| Compound | Space group | System | Functional | Remark | Result |
|---|---|---|---|---|---|
| Hg2InLiTe4 | No. 121 | - | r2SCAN+rVV10 | - | crystal density 6.38 g cm⁻³; energy above the lowest-energy combination of other phases 4 meV/atom; cohesive energy of the solid 2.42 eV/atom |
| HO-Si-Si-H surface dimer (ε = +1%) | - | - | VASP (PBE, half hole) | - | left-atom Si 2p core level shift 0.92 eV |
| ScNi2Si2 | I4/mmm | - | DFT (r2SCAN) | - | heat of formation -0.8 eV/atom |
| GaN: GaN with 2 Mg, 1 O and 2 H added, and 2 Ga and 1 N removed, in charge state −1, structure 2e3714 | - | - | Our DFT code (PBEsol) | - | total energy change from the initial state -2.25 eV |
| AcPt3S4(110) slab | No. 223 | - | r2SCAN+rVV10 | - | specific surface energy 0.9 J/m² |
| BaOsO5 | P4 | (101) surface | r2SCAN+rVV10 | - | specific surface energy 0.2 J/m² |
| Ba3NaO6Ta | No. 167 | - | the study of doping limits (r2SCAN, against HSE06's band edges) | - | VBM-referenced Fermi energy at the hole-doping limit 0.81 eV; CBM energy minus n-type Fermi-level pinning energy 0.14 eV |
| beryllium-doped BP with a dopant concentration of 10^19.7 cm⁻³, grown at 1100 °C and anion share 0.29 | - | - | HSE (25% exact exchange, 33% in cubic BN) | - | acceptor level above the valence band maximum 0.0820 eV |
| Sb2Th | No. 129 | - | DFT-PBE | - | net magnetic moment μ 0.0 μB/atom |
| La5Sn3 | No. 140 | - | DFT-PBE | - | calculated band gap 0.0 eV |
| As2Ni2Sr | No. 139 | - | DFT (r2SCAN) | - | heat of formation -0.7 eV/atom |
| B6Hf2Mo | No. 191 | - | DFT-PBEsol | - | net magnetic moment μ 0.0 μB/atom |
| crystal of ZnSe with nitrogen doping of 10^20.7 per cm³, thermally annealed at 600 °C following 600 °C growth at anion share 0 under hydrogen at 10^0 bar | - | - | Our DFT code (r2SCAN) | - | log10 of the hole concentration in cm⁻³ 20.58; log10 dopant solubility [cm^-3] 19.48; dopant supersaturation 0.213 eV |
| Co2MgP2 | No. 139 | - | DFT (r2SCAN) | - | heat of formation -0.6 eV/atom |
| 0.96 µm of Al3GaSb4, doped to 1e15 cm⁻³ | - | - | VASP (mBJ) | an upper limit | log10 tunnel current at BV -20 A/cm² |
| F6NiSr | No. 166 | - | r2SCAN+U | - | crystal density 4.48 g cm⁻³ |
| Hf2Ir3V | No. 166 | - | DFT (r2SCAN) | - | crystal density 16.71 g cm⁻³; energy above the lowest-energy combination of other phases 37 meV/atom; cohesive energy of the solid 7.33 eV/atom; DOS(E_F) 0.78 per eV per atom |
| ordered Ba0.5Sr0.5FeO3 | No. 123 | - | r2SCAN+U | - | maximum local magnetic moment 3.52 μB; magnetization 0.78 T; Fermi-level spin polarization magnitude 77 %; ferromagnetic stabilization energy relative to the lowest competing magnetic order 19.6 meV per magnetic atom |
| CuZn2Te3 | Cmc21 | - | DFT-PBE | - | heat of formation -0.3 eV/atom |
| CdLi2O4Si | No. 31 | - | DFT (LDA) | - | crystal density 4.34 g cm⁻³ |
| AlGa2Zr | No. 123 | - | DFT (r2SCAN) | - | crystal density 6.29 g cm⁻³; energy above the lowest-energy combination of other phases 75 meV/atom; cohesive energy of the solid 4.22 eV/atom; DOS(E_F) 0.40 per eV per atom |
| NV⁻ in diamond at (−1.5, +1.5, 0)% strain, 0.685% ¹³C | - | - | r2SCAN broken-symmetry total energies | - | singlet–triplet gap (E_S − E_T) 0.25 eV |
| demicheleite-(Cl) (BiClS) | No. 62 | - | DD-RSH-CAM with spin-orbit coupling | - | calculated DD-RSH-CAM direct–fundamental gap difference E_g,dir − E_g 0.24 eV |
| BaPt2 | P6/mmm | (11-20) surface | DFT-PBE | - | specific surface energy 1.1 J/m² |